We ran r2SCAN-D4/SMD//B3LYP-D4 on the wet-etch step in which water, helped by NH3, breaks the Si-Si bond of SiHF-Si on an edge of a ten-atom silicon cluster terminated by H (cluster model of the (100) Si face) (explicit solvation by 3 further H2O, 1 mol dm⁻³ etchant, by an associative mechanism) (remark: this method missed its lab check; no saddle was found, so a constrained structure stands in for it) and found that its Gibbs free energy of TS2 (Si–Si bond cleavage) relative to the separated reactants at 25 °C is 25.9 kJ/mol.